First-principles data

Compound & Symmetry & Method & Remark & Result \\
\hline
C$_{8}$H$_{8}$ClIO & P2$_{1}$/c, monoclinic & r2SCAN+rVV10 & - & I 5p electron count per atom (filled states) 5.0; mean energy of the filled iodine 5p states measured from the valence band edge -1.33 eV; Cl 3p electron count per atom (filled states) 5.1; mean energy of the filled chlorine 3p states measured from the valence band edge -3.10 eV \\
Hf4InSn & Cmmm & r2SCAN & - & average partial charge on hafnium by Bader partitioning 0.51 e; average partial charge on indium by Bader partitioning -0.70 e; average partial charge on tin by Bader partitioning -1.07 e \\
Rb$_{2}$HgTiS$_{4}$ & Fddd, orthorhombic & r2SCAN with spin–orbit coupling & - & hole-band spin splitting 0.00 meV; spin-splitting parameter α of the valence band 0.00 eV Å; conduction-band spin splitting 0.00 meV; linear spin-splitting coefficient of the conduction band 0.00 eV Å \\
PdSe$_{2}$S$_{2}$ & P-1, triclinic & r2SCAN & - & spectral width of the indefinite-permittivity range 0.00 eV; avg. Im ε$_{inter}$ for λ from 800 to 2500 nm 27 \\
Cs$_{3}$TlNp$_{2}$O$_{9}$ & P-3m1, trigonal & r2SCAN with spin–orbit coupling & - & hole-band spin splitting 0.00 meV; spin-splitting parameter α of the valence band 0.00 eV Å; conduction-band spin splitting 0.00 meV; linear spin-splitting coefficient of the conduction band 0.00 eV Å \\
C24H24CoN6O4 & P-1 & r2SCAN+rVV10 & - & T$_{MF}$ 19 K; Weiss constant θ 19 K; total magnon bandwidth W$_{mag}$ 6.6 meV \\
CrRh$_{3}$S$_{4}$ & P-43m, cubic & r2SCAN & - & C$_{abs}$/V of a small sphere in water (400–700 nm) 17 μm²/μm³; C$_{abs}$/V of a small sphere in water (700–1350 nm) 5.7 μm²/μm³ \\
claudetite II (As2O3) & P21/c & r2SCAN+rVV10 & - & CBM effective mass 1.00 mₑ \\
LaPd$_{2}$PtGe & I4mm, tetragonal & r2SCAN & - & average partial charge on lanthanum by Bader partitioning 1.66 e; average partial charge on palladium by Bader partitioning -0.41 e; average partial charge on platinum by Bader partitioning -1.06 e; average partial charge on germanium by Bader partitioning 0.21 e \\
Ba$_{4}$CrPa$_{3}$O$_{12}$ & Im-3m, cubic & r2SCAN & - & formation energy from the elements -3.32 eV per atom \\
CoFe(PO$_{4}$)F & Cc, monoclinic & r2SCAN+U shifted to the HSE06 gap & - & n(0) 1.71; optical permittivity ε$_{opt}$ 2.93; 589 nm refractive index 1.73; birefringence in the long-wavelength limit 0.015; Δn at 589 nm 0.016; Abbe value 51 \\
La$_{8}$CoRh$_{2}$Pt & P2/m, monoclinic & r2SCAN & - & nearest-neighbour bond length d(La–Co) 2.69 angstrom; nearest-neighbour bond length d(La–Rh) 2.81 angstrom; nearest-neighbour bond length d(La–Pt) 2.91 angstrom \\
KH$_{4}$Cl$_{5}$ & I4$_{1}$/a, tetragonal & r2SCAN & - & cell volume per atom 24.6 A^3/atom \\
ScRuAuZn & Pmmm, orthorhombic & r2SCAN & - & interband ε$_{2}$ at 3 eV 19; interband ε$_{2}$ at 5 eV 6.1 \\
TiPd$_{6}$Sb & P4/mmm, tetragonal & r2SCAN & metallic, and in good metals electrons carry most of the heat & ratio of bulk to shear moduli (K/G) 2.72; longitudinal wave velocity 4.94 km/s; transverse sound velocity 2.45 km/s; average elastic wave velocity v$_{m}$ 2.75 km/s; Debye temperature 329 K; minimum lattice thermal conductivity 0.88 W/m·K \\
Li$_{5}$PS$_{4}$F$_{2}$ & Amm2, orthorhombic & r2SCAN & - & nearest-neighbour bond length d(Li–F) 1.94 angstrom; nearest-neighbour bond length d(P–S) 2.04 angstrom \\
Sc$_{2}$Ti$_{3}$Zn$_{2}$ & R3m, rhombohedral & r2SCAN & metallic, and in good metals electrons carry most of the heat & ratio of bulk to shear moduli (K/G) 2.08; longitudinal wave velocity 5.55 km/s; transverse sound velocity 3.01 km/s; average elastic wave velocity v$_{m}$ 3.36 km/s; Debye temperature 382 K; minimum lattice thermal conductivity 0.94 W/m·K \\
Ba$_{2}$CdRuO$_{6}$ & C2/m, monoclinic & r2SCAN & - & DOS at E$_{F}$ 0.75 per eV per atom \\
MnP-type nickel germanide & - & r2SCAN & - & ω$_{p}$ 5.14 eV; Fermi velocity v$_{F}$ (rms) 6.95 ×10⁵ m/s; resistivity–mean free path product (ρλ) 13.4 ×10⁻¹⁶ Ω m²; smallest principal plasma frequency 4.69 eV; plasma frequency along the direction where it is highest 5.49 eV; best-axis ρλ 11.9 ×10⁻¹⁶ Ω m² \\
Rb2CdH4 & Pnma & r2SCAN & - & cell volume per atom 20.4 A^3/atom \\
C$_{15}$H$_{13}$IN$_{2}$OS & P-1, triclinic & r2SCAN+rVV10 & - & principal component of the electric field gradient at the oxygen site -14.9 ×10²¹ V/m²; quadrupole asymmetry parameter for oxygen 0.17; O quadrupolar coupling magnitude 9.24 MHz; frequency of the uppermost O NQR line 2.76 MHz; principal component of the electric field gradient at the sulfur site 20.1 ×10²¹ V/m²; quadrupole asymmetry parameter for sulfur 0.95 \\
V5Zn2Ga2 & C2/m & r2SCAN & - & worst-axis ρ$_{0λ}$ 48.9 ×10⁻¹⁶ Ω m² \\
Ni$_{4}$IrZn$_{3}$ & Pmma, orthorhombic & r2SCAN & - & C$_{abs}$/V of a small sphere in water (400–700 nm) 16 μm²/μm³; C$_{abs}$/V of a small sphere in water (700–1350 nm) 3.4 μm²/μm³ \\
Bi$_{5}$Nb$_{3}$O$_{15}$ & Pnc2, orthorhombic & HSE06 & - & computed band gap 2.56 eV \\
Hf$_{2}$NiPdCu$_{2}$In$_{2}$ & P-4m2, tetragonal & r2SCAN & - & interband ε$_{2}$ at 0.5 eV 19; interband ε$_{2}$ at 0.75 eV 26; interband ε$_{2}$ at 1 eV 32; interband ε$_{2}$ at 1.25 eV 30; interband ε$_{2}$ at 1.5 eV 25; interband ε$_{2}$ at 2 eV 13 \\
Zr2GaC & R-3m & r2SCAN & - & Zr 4d electron count per atom (filled states) 2.9; centroid of the occupied Zr 4d PDOS (E$_{F}$ = 0) -2.55 eV; Ga 4s electron count per atom (filled states) 1.3; centroid of the occupied Ga 4s PDOS (E$_{F}$ = 0) -5.92 eV; Ga 4p electron count per atom (filled states) 2.2; centroid of the occupied Ga 4p PDOS (E$_{F}$ = 0) -2.00 eV \\
SrScZn$_{2}$ & P4/mmm, tetragonal & r2SCAN & - & smallest zinc–zinc separation d$_{min}$ 2.78 angstrom; nearest-neighbour bond length d(Sc–Zn) 2.88 angstrom; nearest-neighbour bond length d(Sr–Zn) 3.37 angstrom \\
PdCu$_{4}$Ag & F-43m, cubic & r2SCAN & - & CIE L* 84; a* value -5; CIELAB yellow-blue coordinate b* 3; chroma in the CIE L*a*b* colour space 6 \\
V$_{2}$IrC & R3m, rhombohedral & r2SCAN & metallic, and in good metals electrons carry most of the heat & electronic heat conductivity λ$_{e}$ at 300 K by the Wiedemann–Franz–Lorenz law 36 W/m·K; ratio of bulk to shear moduli (K/G) 1.86; longitudinal wave velocity 6.69 km/s; transverse sound velocity 3.74 km/s; average elastic wave velocity v$_{m}$ 4.17 km/s; Debye temperature 551 K; minimum lattice thermal conductivity 1.6 W/m·K \\
NaAcCl4 & I41/amd & HSE06 & - & computed band gap 5.84 eV \\
mertieite (Pd$_{8}$Sb$_{3}$) & - & r2SCAN & - & C$_{abs}$/V of a small sphere in water (400–700 nm) 22 μm²/μm³; C$_{abs}$/V of a small sphere in water (700–1350 nm) 4.9 μm²/μm³ \\
Ru$_{4}$RhGa$_{5}$ & P4/mmm, tetragonal & r2SCAN & - & cell volume per atom 13.5 A^3/atom \\